{"compound": "As1 In1 Te2 Zn2", "space_group": "Pmn2_1, No. 31", "method": "r²SCAN+rVV10", "bulk modulus B [GPa]": 54}
{"compound": "N31 Ti24", "space_group": "C2/m, No. 12", "method": "r2SCAN", "bulk modulus B [GPa]": 166}
{"compound": "As1 Ba4 La1 S4", "space_group": "I4/m, No. 87", "method": "r²SCAN+rVV10", "bulk modulus B [GPa]": 49}
{"compound": "ScIrTe", "space_group": "F-43m", "method": "r2SCAN", "bulk modulus B [GPa]": 133}
{"compound": "Ga2 Ni3 Si1", "space_group": "P-3m1, No. 164", "method": "r2SCAN", "bulk modulus B [GPa]": 187}
{"compound": "NbSiP", "space_group": "P4/nmm", "method": "r2SCAN", "bulk modulus B [GPa]": 174}
{"compound": "In1 O10 Tl3 Zr2", "space_group": "P2_1/m, No. 11", "method": "r2SCAN", "bulk modulus B [GPa]": 146}
{"compound": "Hf1 O1 S1", "space_group": "P2_13, No. 198", "method": "r2SCAN", "bulk modulus B [GPa]": 151}
{"compound": "Ag3 Cs6 Sb1 Ta2 Te12", "space_group": "Fddd, No. 70", "method": "r²SCAN+rVV10", "bulk modulus B [GPa]": 15}
{"compound": "Rh3 S8", "space_group": "R-3, No. 148", "method": "r2SCAN", "bulk modulus B [GPa]": 108}
{"compound": "Ag3 C1 Ti2", "space_group": "P-3m1, No. 164", "method": "r2SCAN", "bulk modulus B [GPa]": 117}
{"compound": "Ga1 Rb1 S1 Se3 Zn2", "space_group": "C2/c, No. 15", "method": "r2SCAN", "bulk modulus B [GPa]": 40}
{"compound": "Cu1 F2 I1 S1 Sr2", "space_group": "P4/nmm, No. 129", "method": "r2SCAN", "bulk modulus B [GPa]": 26}
{"compound": "Ni1 O3 Rh1", "space_group": "R3c, No. 161", "method": "r2SCAN", "bulk modulus B [GPa]": 229}
{"compound": "Bi1 Sb1 Sn1 Sr1 Th2", "space_group": "P3m1, No. 156", "method": "r²SCAN+rVV10", "bulk modulus B [GPa]": 57}
{"compound": "C8 Ge1 Si7", "space_group": "F-43m, No. 216", "method": "r²SCAN+rVV10", "bulk modulus B [GPa]": 225}
{"compound": "K6Ta3Ni3Zn4As10", "space_group": "P-4m2", "method": "r²SCAN+rVV10", "bulk modulus B [GPa]": 40}
{"compound": "C3 Ga2 Li3", "space_group": "P-3m1, No. 164", "method": "r²SCAN+rVV10", "bulk modulus B [GPa]": 72}
{"compound": "Mo31 N1 O47 Si1", "space_group": "P1, No. 1", "method": "r²SCAN+U", "bulk modulus B [GPa]": 197}
{"compound": "C1 Mg1 Sc2", "space_group": "P6_3/mmc, No. 194", "method": "r2SCAN", "bulk modulus B [GPa]": 68}
{"compound": "Cd2 Mg1 Mn1 Te4", "space_group": "I-4, No. 82", "method": "r2SCAN", "bulk modulus B [GPa]": 40}
{"compound": "Ga3 Ge2 Ni3", "space_group": "R3m, No. 160", "method": "r2SCAN", "bulk modulus B [GPa]": 125}
{"compound": "Cs4HfSeS3", "space_group": "P-43n", "method": "r²SCAN+rVV10", "bulk modulus B [GPa]": 20}
{"compound": "Bi1 Ce1 Hf6 O32 Si8", "space_group": "I-4, No. 82", "method": "r2SCAN", "bulk modulus B [GPa]": 231}